{"compound": "Zr3Mn3Ge2Si", "space_group": "P-62m, no. 189", "method": "MACE-MPA-0 (machine-learned potential)", "remark": "without LO-TO splitting", "ω_max(Γ) [cm⁻¹]": 377}
{"compound": "Ni3Cu5In4", "space_group": "P-3m1", "method": "PET-OMat-S (machine-learned potential)", "remark": "without LO-TO splitting", "ω_max(Γ) [cm⁻¹]": 201}
{"compound": "BaIr4Si4", "space_group": "I4/m, no. 87", "method": "PBEsol", "remark": "without LO-TO splitting", "ω_max(Γ) [cm⁻¹]": 503}
{"compound": "Ni3AgAl4", "space_group": "R3m, no. 160", "method": "EAM (force field)", "remark": "without LO-TO splitting", "ω_max(Γ) [cm⁻¹]": 291}
{"compound": "Ca2CuAl3", "space_group": "P63/mmc, no. 194", "method": "PBEsol", "remark": "without LO-TO splitting", "ω_max(Γ) [cm⁻¹]": 344}
{"compound": "Ga4NAs2Sb", "space_group": "I-42m, no. 121", "method": "PBEsol", "remark": "without LO-TO splitting", "ω_max(Γ) [cm⁻¹]": 522}
{"compound": "PtCuAl3", "space_group": "P3m1, no. 156", "method": "PET-OMAD-S (machine-learned potential)", "remark": "without LO-TO splitting", "ω_max(Γ) [cm⁻¹]": 362}
{"compound": "YSc4", "space_group": "I4/mmm, no. 139", "method": "PET-OMAD-S (machine-learned potential)", "remark": "without LO-TO splitting", "ω_max(Γ) [cm⁻¹]": 191}
{"compound": "ordered Hg0.5Zn0.5Se", "space_group": "Cm, no. 8", "method": "Stillinger-Weber (force field)", "remark": "without LO-TO splitting", "ω_max(Γ) [cm⁻¹]": 318}
{"compound": "Pt2NiCuAl6", "space_group": "P3m1", "method": "PBEsol", "remark": "without LO-TO splitting", "ω_max(Γ) [cm⁻¹]": 378}
{"compound": "Hf2TiCrN4", "space_group": "I-4m2", "method": "SevenNet-0 (machine-learned potential)", "remark": "without LO-TO splitting", "ω_max(Γ) [cm⁻¹]": 468}
{"compound": "Co3PdNi6", "space_group": "P21/m, no. 11", "method": "MACE-MPA-0 (machine-learned potential)", "remark": "without LO-TO splitting", "ω_max(Γ) [cm⁻¹]": 261}